{"formula": "N₅NbY₄(110) slab", "sg": "I4", "case": "5.3 Å film", "xc": "DFT-r2SCAN", "electron work function [eV]": 2.50}
{"formula": "BaO₂Y₂(100) slab", "sg": "I4/mmm", "case": "7.9 Å film", "xc": "DFT-r2SCAN", "electron work function [eV]": 2.32}
{"formula": "IrLa₆Sn₂(101̄0) slab", "sg": "P6̄2m", "case": "14.7 Å film", "xc": "DFT-r2SCAN", "electron work function [eV]": 2.50}
{"formula": "CrS₆V₂", "sg": "C2/m", "case": "two-dimensional structure, 1 layer", "xc": "r2SCAN+D3(BJ)", "electron work function [eV]": 6.01}
{"formula": "N₆ScY₂Zr₃(010) slab", "sg": "C2/m", "case": "14.7 Å film", "xc": "r2SCAN+SOC", "electron work function [eV]": 2.79}
{"formula": "BiMgZn", "case": "neutral magnesium-on-zinc antisite (Mg_Zn) in a sheet, 24-atom cell", "xc": "WC", "remark": "doubtful", "electron work function [eV]": 3.75}
{"formula": "NiSiTa(101̄1) slab", "sg": "R3̄m", "case": "6.6 Å film", "xc": "HSEsol", "electron work function [eV]": 4.82}
{"formula": "RuTi₃(100) slab", "sg": "Immm", "case": "9.2 Å film", "xc": "DFT-HSE06", "electron work function [eV]": 3.19}